{"formula": "[Ti(H3SiO4)(OH)2(H2O)3]⁺(aq)", "case": "octahedral, singlet, ligand bound by 1 O, protonated at O ×3; ligand, in any protonation state: silicate", "xc": "B3LYP-D4/C-PCM with 12 explicit outer waters", "mean bond length from Ti to the ligand's O [Å]": 1.848, "mean bond length from Ti to hydroxide [Å]": 1.825, "mean bond length from Ti to water [Å]": 2.169, "number of hydrogen bonds donated to the outer waters": 10, "number of hydrogen bonds accepted from the outer waters": 6}